## PdPtGe in I-4m2, (100)-oriented surface, 4.0 Å thick layer
PBEsol+DMFT results
largest lasting moment of a d shell in the paramagnet: 0.021 μB
largest instantaneous moment of a d shell: 0.698 μB
mass enhancement of the quasiparticles: 1.011

## Sr2FeAsO6 in I4/m, Mn_{Fe}, substitution level 1/4
PBEsol+DMFT results
remark: not the ground state
largest lasting moment of a d shell in the paramagnet: 4.655 μB
largest instantaneous moment of a d shell: 4.689 μB

## KCuFCl2 in I4/mcm, (100)-oriented surface, 3.5 Å thick layer
PBEsol+DMFT results
largest lasting moment of a d shell in the paramagnet: 0.874 μB
largest instantaneous moment of a d shell: 0.945 μB

## CoI3 in C2/m
PBEsol+DMFT results
largest lasting moment of a d shell in the paramagnet: 0.034 μB
largest instantaneous moment of a d shell: 1.292 μB